Simulation summary

Within RPBE ΔSCF on r²SCAN+rVV10 geometries, a surface Ta atom (bonded to 5 N, and to N of the adsorbate; 0.6 Å below the adsorbate-free surface's top heavy atom; one of 2 alike) beside intact adsorbed SiMe2(NMe2)2 on bare cubic TaN(100), distorted (coverage 0.65 per nm²) (remark: its lab check passed, but had no case like this; the thin slab distorts; the surface is metastable, as it has a lower form; partly dissociated, with a bond stretched by over 18%; the slab is probably too thin, so it may be 0.4 eV off) is found to have a Ta 4f7/2 BE shift from the substrate signal of -0.22 eV.